Computed values

Q: What does LDA give for Cd2HgCl6 in C2/m, no. 12?
A: The lowest zone-center optical phonon frequency (negative if imaginary) is 31.18 1/cm.

Task: estimate the PET-OMat-S (machine-learned potential) result for InGa2Sb3 in I-4m2, no. 119.
Answer: lowest zone-center optical phonon frequency (negative if imaginary) 41.25 1/cm

Q: What does PET-OMAD-S (machine-learned potential) give for ZrPtGe2 in Pmn21, no. 31?
A: The lowest zone-center optical phonon frequency (negative if imaginary) is 57.12 1/cm.

Q: What does GGA-PBEsol give for ZnGeN2 in R3m, no. 160?
A: The lowest zone-center optical phonon frequency (negative if imaginary) is 118.5 1/cm.